Simulation summary

r2SCAN on r2SCAN+rVV10 geometries predicts that a surface Ru atom (bonded to O and 9 Ru, and to C and S of the adsorbate; 1.1 Å below the adsorbate-free surface's top heavy atom) beside intact adsorbed COS on Ru(0001), with a quarter layer of O in hcp hollows (2×2) (coverage 0.99 per nm²) (remark: partly dissociated, with a bond stretched by over 18%; at best metastable, as a reacted form is lower) has a ground-state partial charge on Ru from Bader analysis of 0.33 e and a Bader atomic charge q(Ru) in the core-hole final state, hole charge counted of 0.00 e.

r2SCAN on r2SCAN+rVV10 geometries gives a surface Ru atom (bonded to 6 Al and 4 Ru, and to 2 Cl of the adsorbate; 0.2 Å above the adsorbate-free surface's top heavy atom) beside reacted MoCl5 (split into Cl4Mo (on Al and Ru) and Cl (on Al and Ru)) on bare RuAl(110) surface (surface coverage 1.00 nm⁻²) (remark: other products may be lower) a ground-state partial charge on Ru from Bader analysis of -1.17 e and a Bader atomic charge q(Ru) in the core-hole final state, hole charge counted of -1.08 e.